Computed values

L21 InPd2Sc (110) surface, 4.6 Å thick layer
functional: rVV10
density of states within about 0.2 eV of the Fermi energy: 0.594 states/eV per atom

hexagonal Co2NiPd (No. 187)
functional: DFT-LDA
density of states within about 0.2 eV of the Fermi energy: 1.074 states/eV per atom
average Fermi velocity: 3.014 10⁵ m/s
spin polarization ratio near the Fermi energy: -66.77 %
maximum atom-resolved spin moment: 1.691 Bohr magnetons

CrPd4 (I4/m), (001) surface, 7.7 Å film
functional: HSEsol
remark: not the ground state
density of states within about 0.2 eV of the Fermi energy: 0.409 states/eV per atom
spin polarization ratio near the Fermi energy: 54.66 %
maximum atom-resolved spin moment: 3.828 Bohr magnetons

hexagonal InMgZn (11-20) surface (No. 187), 13.9 Å thick layer
functional: r²SCAN
density of states within about 0.2 eV of the Fermi energy: 0.391 states/eV per atom

Mg2La3In4 (C2/m), (001) surface, 17.2 Å film
functional: r2SCAN+SOC
density of states within about 0.2 eV of the Fermi energy: 0.607 states/eV per atom

orthorhombic AuCaZn2 (010) surface (No. 63), 9.9 Å thick layer
functional: r²SCAN
remark: doubtful
density of states within about 0.2 eV of the Fermi energy: 0.539 states/eV per atom

rhombohedral Co3Ni (11-20) surface (No. 166), 7.3 Å thick layer
functional: HSE
density of states within about 0.2 eV of the Fermi energy: 0.192 states/eV per atom
spin polarization ratio near the Fermi energy: 47.12 %
maximum atom-resolved spin moment: 2.203 Bohr magnetons

orthorhombic CsFe2Se3 (110) surface (No. 63), 22.1 Å thick layer
functional: r²SCAN
density of states within about 0.2 eV of the Fermi energy: 0.442 states/eV per atom
spin polarization ratio near the Fermi energy: 89.15 %
maximum atom-resolved spin moment: 2.338 Bohr magnetons

orthorhombic Cu4In (No. 74)
functional: GGA-PBEsol
density of states within about 0.2 eV of the Fermi energy: 0.304 states/eV per atom

trigonal Ir2Pt (No. 164)
functional: GGA-PBEsol
density of states within about 0.2 eV of the Fermi energy: 1.152 states/eV per atom
average Fermi velocity: 4.901 10⁵ m/s

Ti2Ru (Cmcm), (110) surface, 8.9 Å film
functional: HISS
density of states within about 0.2 eV of the Fermi energy: 0.610 states/eV per atom

HfZrRuCo (F-43m), (110) surface, 9.0 Å film
functional: r²SCAN
density of states within about 0.2 eV of the Fermi energy: 0.565 states/eV per atom
spin polarization ratio near the Fermi energy: -5.01 %
maximum atom-resolved spin moment: 1.431 Bohr magnetons

Mg2LaPd (Cmcm), (010) surface, 10.4 Å film
functional: HSE
density of states within about 0.2 eV of the Fermi energy: 0.638 states/eV per atom

Pd2Au2Ag3 (C2/m)
functional: MS-B86bl
density of states within about 0.2 eV of the Fermi energy: 0.314 states/eV per atom

hexagonal PtV3Zr2 (10-10) surface (No. 194), 13.2 Å thick layer
functional: GGA-PBEsol
density of states within about 0.2 eV of the Fermi energy: 1.249 states/eV per atom

orthorhombic Mg2Pd3Pt (010) surface (No. 65), 6.1 Å thick layer
functional: optPBE-vdW
density of states within about 0.2 eV of the Fermi energy: 0.801 states/eV per atom